| Compound | Symmetry | System | Method | Surface energy γ [J/m^2] |
|---|---|---|---|---|
| CoNiCu6 | P3m1 | (11-20) surface, 6.2 Å film | r²SCAN | 2.0 |
| Mg5Bi | R32 | (10-10) surface, 8.0 Å film | r²SCAN | 0.6 |